Computed values

Compound; Symmetry; Theory; Shortest Fe–X distance (X any atom) [Å]
MnFe3; P2/m; DFT (PBEsol); 2.389
Fe2S3 (iron sesquisulfide); P2_1/m; DFT (PBEsol); 2.182